Calculated properties

We ran r2SCAN+rVV10 on a Cl atom (in Cl3Ti; bonded to Ti, and to Mg of the surface) of the adsorbed product of the step TiCl4 → TiCl3* + Cl* on clean MgO(100) surface (surface coverage 0.71 nm⁻²) (remark: the product may have lower forms) and found that its internuclear distance of the chlorine-titanium bond is 2.41 Å, its adsorbate–surface Cl–Mg bond length is 2.60 Å and its z coordinate relative to the highest non-hydrogen atom of the slab without adsorbate is 2.6 Å.
When a Cl atom (bonded to Ti of the surface) of reacted SiHCl3 (split into Cl2HSi (on O and Ti) and Cl (on Ti)) on bare anatase TiO2(101) (coverage 0.86 per nm²) is calculated with r2SCAN+rVV10 (remark: other products may be lower), the adsorbate–surface Cl–Ti bond length is 2.28 Å and the z coordinate relative to the highest non-hydrogen atom of the slab without adsorbate is 1.6 Å.